| Crystal | Symmetry | Case | Theory | Result |
|---|---|---|---|---|
| alpha-cristobalite SiO2 (101) surface carrying 4.9 × 10¹⁴ single silanols/cm² | - | band of the O-H stretch of OH bonded to Hf and Si (one mode per cell) at the reacting site before the step O-HfCl(OH)2* + H2O → O-Hf(OH)3* + HCl (earlier: HfCl4 binds at O-H and loses Cl as HCl, then H2O replaces the grafted group's Cl with OH, releasing HCl (twice)), cell area 1.6 nm² | rev-vdW-DF2 | ⟨d⟩ of the stretching bonds 0.980 Å |
| polar orthorhombic hafnium oxide | Pca2_1, #29 | scandium–silicon defect pair (Sc_Hf–Si_Hf), C1 geometry, q = -2 | PBEsol at r²SCAN's lattice | interatomic distance d_Si–O from the defect Si, averaged over 3 adjacent O atoms 1.708 Å |